As5BIn4 [R3m], on the lattice of Ga4BAs5 | r2SCAN | nearest-neighbor distance averaged over all atoms: 2.324 Å | average distance from the In site to its 4 nearest neighbors: 2.439 Å